## Nb4ZnSiC2 (P-6m2)
DFT-PBEsol results
intrinsic resistivity at 300 K: 69.7 μΩ·cm

## Ti4AuSnC2 (P-6m2), on the lattice of V4AuSnC2
DFT-PBEsol results
intrinsic resistivity at 300 K: 32.5 μΩ·cm

## TiMo2GaC2 (P6_3/mmc)
DFT-r2SCAN results
intrinsic resistivity at 300 K: 54.5 μΩ·cm

## trigonal BaSi2 (P-3m1)
DFT-r2SCAN results
intrinsic resistivity at 300 K: 32.5 μΩ·cm